CdTe (F-43m) at a substitutional P doping level of 2.3×10²⁰ cm⁻³ (Te-site dopant fraction x = 1.56%), neutral impurity centers of point symmetry -43m, periodically repeated, lattice vectors from the r2SCAN+rVV10 pristine crystal by DFT-r2SCAN (remark: not checked against measurements) => mean radius R_1 of the first coordination shell of P 2.501 Å, off-site displacement of the phosphorus atom 0.00 Å, mean undoped-host bond length at the substitution site 2.822 Å
ZnTe (F-43m) with P on 6.25% of the Te sites (1.1×10²¹ cm⁻³), periodic array of neutral dopants, at the undoped r2SCAN+rVV10 lattice, site symmetry -43m by DFT-r2SCAN (remark: not checked against measurements) => mean radius R_1 of the first coordination shell of P 2.327 Å, off-site displacement of the phosphorus atom 0.00 Å, mean undoped-host bond length at the substitution site 2.633 Å